- Sn on In's site beside a vacancy of Se in free-standing monolayer InSe: hybrid DFT (HSE06) (remark: not checked against measurements) formation energy when neutral (from α-Sn, solid In and solid Se) 3.20 eV